First-principles data

[hybrid DFT (HSE06)] SnPd6Ta (P4/mmm): calculated band gap = 0.00 eV
[DFT (PBEsol)] RbCs3N6I2 (P4) (remark: doubtful): mean electron mass = 0.66 electron masses
[PET-OMAD-S (machine-learned potential)] Cu4TiTe4 (I-42m): elastic constant C44 = 27.37 GPa, Poisson's ratio (Hill average) = 0.323, longitudinal speed of sound in a polycrystal = 3.742 km/s, transverse speed of sound in a polycrystal = 1.914 km/s, elastic Debye temperature = 223.9 K
[DFT (r2SCAN)] Ag3CdPt6 (Pm), under biaxial strain of +1.5% in the (010) plane: density of states within about 0.2 eV of the Fermi level = 0.560 states/eV per atom, mean in-plane stress, positive in tension = 4.579 GPa
[DFT (PBEsol)] Ga4Pb3MgO10 (P1): energy of formation = -1.67 eV per atom
[DFT (LDA)] In2Ag (Fm-3m): energy of formation = -0.07 eV per atom
[DFT (PBEsol)] BaRuSb (P4/nmm): lowest optical phonon at the zone centre (negative if imaginary) = 76.70 cm⁻¹
[hybrid DFT (HSE06)] Sn2AgSc (P4/mmm): calculated band gap = 0.00 eV
[DFT (PBEsol)] AgCuGe2N2O2 (Pm): lowest optical phonon at the zone centre (negative if imaginary) = 66.88 cm⁻¹
[MACE-MPA-0 (machine-learned potential)] AlGaPbO4 (P4/nbm): shear modulus (Hill average) = 27.89 GPa, Young's modulus (Hill average) = 73.03 GPa, elastic constant C11 = 107.6 GPa, elastic constant C12 = 36.57 GPa, elastic constant C13 = 20.32 GPa, elastic constant C33 = 224.3 GPa
[hybrid DFT (HSE06)] SnSr6SiO2 (Fm-3m): calculated band gap = 0.22 eV
[DFT (PBEsol)] AuPdCuMg (Pmmm): volume = 14.7 Å³ per atom
[HSEsol] Ti2Hf2As (P-3m1) (remark: without LO-TO splitting): top optical phonon = 278 cm⁻¹
[r2SCAN+SOC] Mo8W2NbTa (P-1): volume = 16.0 Å³ per atom
[DFT (PBEsol)] AuAgBaS2 (Cmme): hole mass (harmonic mean over directions) = 0.299 m_e, shear modulus (Hill average) = 21.10 GPa, Young's modulus (Hill average) = 56.89 GPa, Poisson's ratio (Hill average) = 0.348, longitudinal speed of sound in a polycrystal = 3.456 km/s
[PET-OMat-S (machine-learned potential)] ZrSc2Fe3Pt6 (C2/m): shear modulus (Hill average) = 72.70 GPa, Young's modulus (Hill average) = 185.7 GPa, highest zone-centre vibration of the computed cell = 257.7 cm⁻¹, energy of mixing from ScFePt2 and ZrFePt2 in the P4/mmm structure = -0.025 meV/atom, Poisson's ratio (Hill average) = 0.277, longitudinal speed of sound in a polycrystal = 4.172 km/s